DFT results

- zincblende SnSi: r2SCAN (remark: doubtful: it includes the strain energy of another functional's geometry) mixing energy relative to Sn and Si in the Fd-3m structure 162.0 meV per atom